{"compound": "gallium arsenide", "space_group": "F-43m, #216", "system": "interstitial Zn at the Ga core of the perfect 60° dislocation, Burgers vector 1/2⟨110⟩, line along ⟨110⟩, glide plane (111), core structure: glide set, with a 5/7 ring and a single period, one defect per 16.0 Å of line", "method": "HSE06 on r²SCAN geometries", "remark": "not checked against measurements", "lowest-formation-energy charge state in the dislocation core, E_F at midgap [e]": 0.00, "most stable charge state in the bulk with the Fermi level at mid-gap [e]": 2, "charge transition level ε(0/-2) at the dislocation core, relative to the bulk VBM [eV]": 0.77, "charge transition level ε(+2/0) in the bulk, relative to the VBM [eV]": 0.78}
{"compound": "indium phosphide", "space_group": "F-43m, #216", "system": "Si on P's site at the In core of the perfect 60° dislocation, Burgers vector 1/2⟨110⟩, line along ⟨110⟩, glide plane (111), core structure: glide set, with a 5/7 ring and a single period, one defect per 16.7 Å of line", "method": "HSE06 on r²SCAN geometries", "remark": "not checked against measurements", "lowest-formation-energy charge state in the dislocation core, E_F at midgap [e]": -1, "most stable charge state in the bulk with the Fermi level at mid-gap [e]": -1, "charge transition level ε(0/-1) in the bulk, relative to the VBM [eV]": 0.14}
{"compound": "SiC", "space_group": "F-43m", "system": "N on Si's site at the Si core of the 90° Shockley partial, Burgers vector 1/6⟨112⟩, line along ⟨110⟩, glide plane (111), core structure: glide set, with the double-period reconstruction, one defect per 12.3 Å of line", "method": "HSE06 on r²SCAN geometries", "remark": "not checked against measurements", "lowest-formation-energy charge state in the dislocation core, E_F at midgap [e]": 1, "most stable charge state in the bulk with the Fermi level at mid-gap [e]": 1, "charge transition level ε(+1/0) at the dislocation core, relative to the bulk VBM [eV]": 1.20, "charge transition level ε(0/-1) at the dislocation core, relative to the bulk VBM [eV]": 1.94, "charge transition level ε(+1/0) in the bulk, relative to the VBM [eV]": 1.86, "charge transition level ε(0/-1) in the bulk, relative to the VBM [eV]": 2.19}